## (CH3)3CN-precovered Mo(110) (2.9 (CH3)3CN per nm²) with adsorbed HCOOH, slab cell with a surface area of 1.75 nm²
optB88-vdW//rev-vdW-DF2 results
remark: the same calculation in rev-vdW-DF2 missed its lab check on clean surfaces; the clean surface's cell may differ in width
ΔΔE_ads vs. clean surface (positive = weaker binding): 0.42 eV

## Ru(acac)2(CO)2 adsorbed on Ru(10-15) precovered with 10.6 B per nm², 1.69 nm² cell, acac: acetylacetonate
r²SCAN+rVV10//rev-vdW-DF2 results
remark: the same calculation in rev-vdW-DF2 missed its lab check on clean surfaces; the surface itself rearranges; an adsorbed state may be short-lived; the search may have missed a lower arrangement of the layer; the clean surface was searched harder than the layer; it binds differently on the clean surface
ΔΔE_ads vs. clean surface (positive = weaker binding): 0.94 eV